Calculated properties

Compound & System & Theory & Remark & Lowest segregation energy relative to the same kind of site in bulk Al$_3$Sc (negative if bound) [eV] \\
\hline
P substituting for Al at the Σ11 (113)[1-10] symmetric tilt grain boundary in L12 Al3Sc & 0.9 solute atoms per nm² & DFT (PBEsol) & not checked against measurements & -0.63 \\